Simulation summary

Formula; Symmetry; System; Functional; Density of electronic states g(E) within roughly 0.4 eV on either side of the Fermi level [states/eV per atom]
triclinic Sr₃CuSn₃; P1̄; neutral interstitial hydrogen atom (Hᵢ), supercell of 28 atoms; optPBE-vdW; 0.397
monoclinic ScSbS₂; C2/c; -; vdW-DF-C09; 0.171